Formula & System & Method & Remark & log10 of the pseudo-first-order rate coefficient (s⁻¹) at 200 °C under 100 Pa of the co-reactant & log10 of the pseudo-first-order rate coefficient (s⁻¹) at 300 °C under 100 Pa of the co-reactant & log10 of the pseudo-first-order rate coefficient (s⁻¹) at 400 °C under 100 Pa of the co-reactant \\
\hline
the gas-phase reaction Mo(EtCp)(CO)2(NO) + NH3 → Mo(NH2)(CO)2(NO) + EtCpH & - & transition-state theory on CCSD(T)//PBE0-D3(BJ) & not checked against measurements; the saddle lies below the separated products; the barrier from the reactants' complex may be much higher & -17.3 & -13.9 & -11.5 \\
gas-phase reaction SiH2(NEt2)2 + H2O → SiH(NEt2)2(OH) + H2 & - & transition-state theory on PBE0-D3(BJ) & not checked against measurements; the barrier from the reactants' complex may be much higher & -10.7 & -8.6 & -7.0 \\
gas-phase reaction GaH3 + NH3 → GaH2(NH2) + H2 & - & transition-state theory on PBE0-D3(BJ) & not checked against measurements; the barrier from the reactants' complex may be much higher & -2.7 & -1.6 & -0.8 \\
gas-phase reaction InCp3 + H2O → InCp2(OH) + CpH & - & transition-state theory on CCSD(T)//PBE0-D3(BJ) & not checked against measurements; the saddle lies below the separated products; the barrier from the reactants' complex may be much higher & -1.8 & -1.3 & -1.0 \\
gas-phase reaction TiCp(OMe)3 + H2 → TiH(OMe)3 + CpH & - & transition-state theory on ωB97M-V//PBE0-D3(BJ) & not checked against measurements & -18.1 & -14.2 & -11.5 \\
gas-phase reaction Sr(dmap)2 + H2O → Sr(OH)(dmap) + Hdmap & dmap: 1-dimethylamino-2-propoxo & transition-state theory on ωB97M-V//PBE0-D3(BJ) & not checked against measurements; the saddle lies below the separated products; the reactants first form a complex; the barrier from the reactants' complex may be much higher & 5.2 & 6.1 & 6.7 \\
gas-phase reaction HfCp2Cl2 + H2O → HfCpCl2(OH) + CpH & - & transition-state theory on ωB97M(2)//PBE0-D3(BJ) & not checked against measurements; the barrier from the reactants' complex may be much higher & -8.1 & -6.2 & -4.9 \\
gas-phase reaction Ga(OEt)3 + NH3 → Ga(NH2)(OEt)2 + EtOH & - & transition-state theory on ωB97M(2)//PBE0-D3(BJ) & not checked against measurements; the saddle lies below the separated products; the reactants first form a complex; the barrier from the reactants' complex may be much higher & 4.3 & 4.0 & 3.8 \\
gas-phase reaction In(dmap)3 + H2O → In(OH)(dmap)2 + Hdmap & dmap: 1-dimethylamino-2-propoxo & transition-state theory on ωB97M-V//PBE0-D3(BJ) & not checked against measurements; the saddle lies below the separated products; the reactants first form a complex; the barrier from the reactants' complex may be much higher & 3.2 & 3.0 & 2.8 \\
gas-phase reaction B(OEt)3 + H2S → B(OEt)2(SH) + EtOH & - & transition-state theory on PBE0-D3(BJ) & not checked against measurements; the barrier from the reactants' complex may be much higher & -9.0 & -7.0 & -5.5 \\
gas-phase reaction MoF6 + H2O → MoF5(OH) + HF & - & transition-state theory on CCSD(T)//PBE0-D3(BJ) & not checked against measurements; the barrier from the reactants' complex may be much higher & -4.6 & -3.3 & -2.4 \\
gas-phase reaction Ta(NEtMe)5 + HF → TaF(NEtMe)4 + HNEtMe & - & transition-state theory on ωB97M(2)//PBE0-D3(BJ) & not checked against measurements; the reactants first form a complex; the barrier from the reactants' complex may be much higher & 3.4 & 3.0 & 2.8 \\
gas-phase reaction Al(iBu)3 + H2O → Al(iBu)2(OH) + isobutane & - & transition-state theory on ωB97M-V//PBE0-D3(BJ) & not checked against measurements; the reactants first form a complex; the barrier from the reactants' complex may be much higher & 3.5 & 3.4 & 3.3 \\
gas-phase reaction Zr(NEt2)4 + HF → ZrF(NEt2)3 + HNEt2 & - & transition-state theory on ωB97M(2)//PBE0-D3(BJ) & not checked against measurements; the reactants first form a complex; the barrier from the reactants' complex may be much higher & 6.1 & 5.4 & 4.9 \\
the gas-phase reaction SiMe3(NHSiMe3) + HF → SiMe2F(NHSiMe3) + CH4 & - & transition-state theory on ωB97M-V//PBE0-D3(BJ) & not checked against measurements; the barrier from the reactants' complex may be much higher & -11.4 & -9.0 & -7.4 \\
the gas-phase reaction Ge(hfac)2 + H2O → Ge(OH)(hfac) + Hhfac & hfac: hexafluoroacetylacetonato & transition-state theory on ωB97M-V//PBE0-D3(BJ) & not checked against measurements; the saddle lies below the separated products; the reactants first form a complex; the barrier from the reactants' complex may be much higher & 2.0 & 2.0 & 2.0 \\